DFT results

Crystal  Symmetry  System  Method  Remark  E_surf [J/m2]
ZrTaSi  P4/nmm  (100) surface, 7.6 Å film  optB88-vdW  doubtful: it includes the strain energy of another functional's geometry  2.54
Al₄V₅  I4/mmm, tetragonal  (110) facet, 18.4-Å-thick slab  HSE06 hybrid DFT  doubtful: it includes the strain energy of another functional's geometry  1.94
Pb2CdSeTe2  Imm2  (010) surface, 6.2 Å film  HSE06 hybrid DFT  doubtful: it includes the strain energy of another functional's geometry  0.08
Zn₆CuPtBa₂  R3̄m, rhombohedral  (101̄0) facet, 7.6-Å-thick slab  r2SCAN meta-GGA  -  0.85
Al₄CoTi  Amm2, orthorhombic  (010) facet, 5.9-Å-thick slab  EAM (force field)  -  1.15
Ti2Co3Ga  P-3m1  (10-10) surface, 3.5 Å film  r²SCAN+rVV10  doubtful: it includes the strain energy of another functional's geometry  2.83
Al₆Cu₃Mn  P3m1, trigonal  (112̄0) facet, 4.1-Å-thick slab  r2SCAN meta-GGA  -  1.26
CrCoP₂  P2₁/m, monoclinic  (001) facet, 11.6-Å-thick slab  PET-OMat-S (machine-learned potential)  -  1.66
Rb₃HCl₂  P3̄m1, trigonal  (101̄0) facet, 11.7-Å-thick slab  r2SCAN meta-GGA  -  0.31
Rh2Ni  Pmmn  (001) surface, 15.5 Å film  HSE03  doubtful: it includes the strain energy of another functional's geometry  1.81
CrIr  P4/mmm  (110) surface, 13.1 Å film  DFT (PBEsol)  doubtful: the cells may be in different spin or electronic states, so their differences needn't come from the stated change  3.40
La2Mo2C3  C2/m  (010) surface, 3.4 Å film  PET-MAD-S 1.6 (machine-learned potential)  -  1.57
Sc₅CN₄  I4/m, tetragonal  (100) facet, 10.7-Å-thick slab  DFT (PBEsol)  -  1.90
Fe₃Ge₂  R3̄m, rhombohedral  (101̄1) facet, 16.7-Å-thick slab  r2SCAN meta-GGA  doubtful  1.42
IrCa₄  I4₁/amd, tetragonal  (001) facet, 8.1-Å-thick slab  DFT (PBEsol)  -  0.56
ordered Hf₁.₅Ti₀.₅Pd  P4mm, tetragonal  (110) facet, 6.8-Å-thick slab  HSE06 hybrid DFT  doubtful: it includes the strain energy of another functional's geometry  1.97
Cd₆SSe₅  P31m, trigonal  (101̄0) facet, 6.4-Å-thick slab  r2SCAN meta-GGA  -  0.36
SnInAu₂  Pmmn, orthorhombic  (100) facet, 6.4-Å-thick slab  HSEsol  doubtful: it includes the strain energy of another functional's geometry  0.88
Ag₂ScY₃  P4/mmm, tetragonal  (110) facet, 7.5-Å-thick slab  HSE03  doubtful: it includes the strain energy of another functional's geometry  1.02
ordered Hf₀.₈Zr₀.₂C  I4/mmm, tetragonal  (110) facet, 9.2-Å-thick slab  PET-OMat-S (machine-learned potential)  -  1.70
ordered Mg₀.₄Cd₀.₆Se₀.₄Te₀.₆  I4̄m2, tetragonal  (100) facet, 4.5-Å-thick slab  DFT (PBEsol)  -  0.29
Cu₄Pd₅  I4/mmm, tetragonal  (110) facet, 17.0-Å-thick slab  DFT (PBEsol)  -  1.84
AlPd₃Sc₂  P3̄m1, trigonal  (101̄0) facet, 11.7-Å-thick slab  HSEsol  doubtful: it includes the strain energy of another functional's geometry  1.64
ordered Ge₀.₅Si₀.₅O₂  Cmmm, orthorhombic  (010) facet, 9.2-Å-thick slab  PET-OMat-S (machine-learned potential)  -  1.00
Hg₂CdSeTe₂  Imm2, orthorhombic  (100) facet, 11.3-Å-thick slab  r2SCAN meta-GGA  -  0.21
Mo₃ZrC₂N₂  C2/m, monoclinic  (010) facet, 4.4-Å-thick slab  HSE06 hybrid DFT  doubtful: it includes the strain energy of another functional's geometry  2.76
BiLaO₄  C2/c, monoclinic  (001) facet, 6.2-Å-thick slab  DFT (PBEsol)  -  0.97
NaCdAs  Pnma  (001) surface, 8.0 Å film  r²SCAN+rVV10  doubtful: it includes the strain energy of another functional's geometry  0.61
AuO  I4₁/a, tetragonal  (110) facet, 12.0-Å-thick slab  DFT (PBEsol)  -  0.63
ordered In₀.₅Ga₀.₂₅Al₀.₂₅Te  I4̄2m, tetragonal  (100) facet, 8.3-Å-thick slab  N12  doubtful: it includes the strain energy of another functional's geometry  0.09
CoPt2  P-62m  (10-10) surface, 18.9 Å film  HISS  doubtful: it includes the strain energy of another functional's geometry  0.22
Al₅CoIr₄  P4/mmm, tetragonal  (110) facet, 6.3-Å-thick slab  HSE12s  doubtful: it includes the strain energy of another functional's geometry  2.24